Simulation summary

Compound	System	Theory	Remark	Calculated harmonic O-H stretch frequency [cm^-1]	Oxygen–hydrogen bond length [Å]	QTAIM charge of H [e]
interstitial H in amorphous In-Si-Zn oxide (In:Si:Zn = 3:1:2)	charge +1, as a hydroxyl whose O is bonded to Zn at 2.03 Å, Zn at 2.06 Å, In at 2.29 Å, with the next O 1.8 Å from H	DFT-r2SCAN	a learned potential made the glass; this method's wavenumbers just missed their lab check	3127	0.996	0.60
interstitial H in amorphous In-Ga-Sn oxide (In:Ga:Sn = 4:1:1)	charge -1, as a hydroxyl whose O is bonded to Sn at 2.15 Å, In at 2.21 Å, with the next O 1.87 Å from H	DFT-r2SCAN	a learned potential made the glass; this method's wavenumbers just missed their lab check	3503	0.976	0.60
interstitial H in amorphous In-Al oxide (In:Al = 2:1)	charge +1, as a hydroxyl whose O is bonded to In at 2.16 Å, In at 2.22 Å, In at 2.44 Å, with the next O 1.89 Å from H	DFT-r2SCAN	a learned potential made the glass; this method's wavenumbers just missed their lab check	3441	0.982	0.61
interstitial H in amorphous In-W-Zn oxide (In:W:Zn = 3:1:2)	charge -1, as a hydroxyl whose O is bonded to In at 2.12 Å, In at 2.29 Å, In at 2.38 Å, with the next O 1.66 Å from H	DFT-r2SCAN	a learned potential made the glass; this method's wavenumbers just missed their lab check	3324	0.982	0.60
H_i defect in amorphous In-W oxide, cation ratio In:W = 5:1	charge +1, as a hydroxyl whose O is bonded to In at 2.17 Å, In at 2.25 Å, W at 2.44 Å, with the next O 1.86 Å from H	DFT-r2SCAN	a learned potential made the glass; this method's wavenumbers just missed their lab check	3424	0.981	0.62
H_i defect in amorphous Sn-Zn oxide, cation ratio Sn:Zn = 1:2	charge +1, as a hydroxyl whose O is bonded to Zn at 2.03 Å, Zn at 2.08 Å, Sn at 2.26 Å, with the next O 1.83 Å from H	DFT-r2SCAN	a learned potential made the glass; this method's wavenumbers just missed their lab check	3327	0.987	0.61
H_i defect in amorphous In-Nb oxide, cation ratio In:Nb = 5:1	charge -1, as a hydroxyl whose O is bonded to In at 2.15 Å, In at 2.28 Å, In at 2.36 Å, with the next O 1.75 Å from H	DFT-r2SCAN	a learned potential made the glass; this method's wavenumbers just missed their lab check	3392	0.981	0.62
H_int in a-InGaSnZnO, In:Ga:Sn:Zn = 2:1:1:2	charge -1, as a hydroxyl whose O is bonded to Zn at 2.06 Å, Sn at 2.10 Å, In at 2.58 Å, with the next O 2.33 Å from H	DFT-r2SCAN	a learned potential made the glass; this method's wavenumbers just missed their lab check	3543	0.978	0.59